orthorhombic ordered Hf0.25Zr0.5Ti0.25Si (Pmm2, no. 25)
functional: GGA-PBEsol
formation energy: -0.59 eV atom⁻¹